First-principles data

| Compound | Case | Method | Remark | Core-level O 1s binding-energy shift (relative to its element's mean in the defect-free film) [eV] |
|---|---|---|---|---|
| amorphous InGaZnO4 (cooled at 3 K/ps) | O atom (neighbours In at 2.06 Å (which has 5 O), In at 2.12 Å (5 O), In at 2.20 Å (6 O); 2.49 Å from the defect) at interstitial H (charge -1; as H on metal; nearest metals Zn at 1.7 Å, In at 1.8 Å, In at 2.8 Å, Ga at 3.3 Å and Zn at 3.5 Å) | HSE06 ΔSCF on r2SCAN geometries | not checked against measurements; a learned potential made the glass; usually not the lowest form at this charge; without the cell's charged background, about 0.2 eV higher per unit of positive charge | -0.17 |